r²SCAN predicts that Na2ScInSe4 [P2/m] has a hole effective mass along b of 0.36 m0, a m* of holes at 3° from the a-axis of 1.9 m0 and a valence-band hole effective mass at an angle of 3° to the reciprocal axis c* of 4.5 m0.